Calculated properties

With r²SCAN+rVV10, we obtain for TaSiI₃Cl₅ (Pm, No. 6) a density of 3.73 g/cc, a formation energy ΔE_cp relative to the most competing phases of 36 meV per atom and a cohesive energy of 3.54 eV atom⁻¹. With PBE, we obtain for magnesium metagermanate ilmenite a density of 4.77 g/cc, a formation energy ΔE_cp relative to the most competing phases of 19 meV per atom and a cohesive energy of 5.02 eV atom⁻¹. Experimentally, it has a density of 4.97 g/cm³ (ilmenite). With r²SCAN+rVV10, we obtain for RuO₂ (ruthenium oxide) (P4₂/mnm, No. 136) a density of 7.08 g/cc, a formation energy ΔE_cp relative to the most competing phases of -207 meV per atom, a cohesive energy of 5.37 eV atom⁻¹ and a DOS at E_F of 0.38 per eV per atom. Experiment gives it a density of 6.97 g/cm³ (tetragonal, relative density) and a cohesive energy of 5.02 eV per atom (heats of formation). Calculations on inverse spinel cobalt ferrite (Imma, No. 74) with r²SCAN+U yield a density of 5.26 g/cc and a formation energy ΔE_cp relative to the most competing phases of -31 meV per atom. As measured, CoFe2O4 (inverse spinel, Fd-3m) has a density of 5.29 g/cm³ (298 K, X-ray density). With r2SCAN, we obtain for Ca2Mg3In (P63/mmc) a density of 2.74 g/cc, a formation energy ΔE_cp relative to the most competing phases of -26 meV per atom, a cohesive energy of 2.24 eV atom⁻¹ and a DOS at E_F of 0.44 per eV per atom. Calculations on scandium copper germanide (ScCuGe) (F4̄3m, No. 216) (nonmagnetic calculation) with r2SCAN yield a density of 5.82 g/cc, a cohesive energy of 4.57 eV atom⁻¹ and a DOS at E_F of 0.096 per eV per atom. Calculations on CaPbO₃ (calcium metaplumbate) (Pnma, No. 62) with r2SCAN yield a density of 7.17 g/cc, a formation energy ΔE_cp relative to the most competing phases of 17 meV per atom and a cohesive energy of 4.63 eV atom⁻¹. Calculations on PuVB4 (Cmmm) with PBE yield a density of 9.31 g/cc, a formation energy ΔE_cp relative to the most competing phases of -1 meV per atom and a cohesive energy of 6.24 eV atom⁻¹. With r2SCAN, we obtain for sodium gold antimonide (Na₅AuSb₂) (P6₃/mmc, No. 194) (nonmagnetic calculation) a density of 3.96 g/cc and a cohesive energy of 2.28 eV atom⁻¹. Calculations on TlCr2F6 (C2) with r²SCAN+U yield a density of 4.50 g/cc and a formation energy ΔE_cp relative to the most competing phases of 73 meV per atom. Calculations on Sr2Ni3Sb2O12 (P312) with r2SCAN yield a density of 5.07 g/cc and a cohesive energy of 4.71 eV atom⁻¹. Calculations on barium cerium oxide (Ba₂CeO₄) (Pbam, No. 55) with r2SCAN yield a density of 6.12 g/cc, a formation energy ΔE_cp relative to the most competing phases of -11 meV per atom and a cohesive energy of 6.02 eV atom⁻¹. Calculations on CaHfO₃ (calcium hafnate) (R3c, No. 161) with r2SCAN yield a density of 6.81 g/cc, a formation energy ΔE_cp relative to the most competing phases of 16 meV per atom and a cohesive energy of 7.03 eV atom⁻¹. Calculations on SbNS₂F₆ (C2/m, No. 12) with r²SCAN+D4 yield a density of 3.18 g/cc and a formation energy ΔE_cp relative to the most competing phases of 65 meV per atom. Calculations on SmNaB₄O₈ (P2₁2₁2, No. 18) with r²SCAN+rVV10 yield a density of 3.75 g/cc and a formation energy ΔE_cp relative to the most competing phases of 48 meV per atom. Calculations on sodium iron vanadium nitride (NaFe₂VN₄) (Pmn2₁, No. 31) with r2SCAN yield a density of 4.21 g/cc, a formation energy ΔE_cp relative to the most competing phases of 47 meV per atom and a cohesive energy of 4.75 eV atom⁻¹. With r2SCAN, we obtain for GaEuBS₄ (I222, No. 23) a density of 4.07 g/cc, a formation energy ΔE_cp relative to the most competing phases of 39 meV per atom and a cohesive energy of 4.46 eV atom⁻¹. Calculations on NaAgF2 (P63/mmc) with r2SCAN yield a density of 5.31 g/cc, a formation energy ΔE_cp relative to the most competing phases of -1 meV per atom and a cohesive energy of 3.48 eV atom⁻¹. With r2SCAN, we obtain for strontium magnesium palladium germanide (SrMgPd₃Ge) (P6̄m2, No. 187) a density of 7.31 g/cc, a cohesive energy of 3.96 eV atom⁻¹ and a DOS at E_F of 0.30 per eV per atom. With r²SCAN+U, we obtain for manganese rhenium oxide (MnReO₄) (P1̄, No. 2) a density of 7.40 g/cc. With r²SCAN+rVV10, we obtain for thorium telluride (Th₂Te₅) (P4₂/nmc, No. 137) a density of 8.51 g/cc, a formation energy ΔE_cp relative to the most competing phases of 17 meV per atom, a cohesive energy of 4.88 eV atom⁻¹ and a DOS at E_F of 0.14 per eV per atom. With r2SCAN, we obtain for LiAlS₂ (lithium aluminum disulfide) (Pna2₁, No. 33) a density of 2.05 g/cc, a formation energy ΔE_cp relative to the most competing phases of -90 meV per atom and a cohesive energy of 4.24 eV atom⁻¹. Calculations on OsRb₂O₂Br₄ (I4/mmm, No. 139) with r²SCAN+rVV10 yield a density of 4.67 g/cc, a formation energy ΔE_cp relative to the most competing phases of 31 meV per atom and a cohesive energy of 3.69 eV atom⁻¹. Calculations on corundum-type cobalt sesquioxide with r2SCAN yield a density of 6.54 g/cc, a formation energy ΔE_cp relative to the most competing phases of -39 meV per atom and a cohesive energy of 4.92 eV atom⁻¹. In the lab, Co2O3 (phase not stated) shows a density of 5.18 g/cm³ (288 to 298 K). Calculations on BiCoO₃ (bismuth cobaltite) (P2₁/c, No. 14) with r²SCAN+U yield a density of 9.20 g/cc, a formation energy ΔE_cp relative to the most competing phases of 102 meV per atom and a DOS at E_F of 0.47 per eV per atom. Calculations on Fe₅O₂H₂F₈ (Cm, No. 8) with r²SCAN+U yield a density of 4.05 g/cc and a formation energy ΔE_cp relative to the most competing phases of 34 meV per atom. Calculations on B₂CN₂ (R3m, No. 160) with r2SCAN yield a density of 3.50 g/cc and a cohesive energy of 6.89 eV atom⁻¹. With PBE, we obtain for lanthanum cobalt antimonide (LaCo₂Sb₂) (P4/nmm, No. 129) a density of 8.26 g/cc, a formation energy ΔE_cp relative to the most competing phases of 41 meV per atom, a cohesive energy of 4.46 eV atom⁻¹ and a DOS at E_F of 0.68 per eV per atom. With r2SCAN, we obtain for WMoN2 (P63/mmc) (no spin) a density of 12.69 g/cc, a cohesive energy of 6.24 eV atom⁻¹ and a DOS at E_F of 0.31 per eV per atom. Calculations on NaMgAlF6 (Pc) with r2SCAN yield a density of 3.06 g/cc and a cohesive energy of 4.98 eV atom⁻¹. Calculations on NiLu₂BC₂ (P4/nmm, No. 129) with r2SCAN yield a density of 9.82 g/cc, a formation energy ΔE_cp relative to the most competing phases of 101 meV per atom, a cohesive energy of 6.30 eV atom⁻¹ and a DOS at E_F of 0.44 per eV per atom. With r2SCAN, we obtain for the Mg-Pt-Cd compound Mg₂PtCd₂ (Pn3̄m, No. 224) a density of 6.60 g/cc, a formation energy ΔE_cp relative to the most competing phases of 109 meV per atom, a cohesive energy of 2.59 eV atom⁻¹ and a DOS at E_F of 0.21 per eV per atom.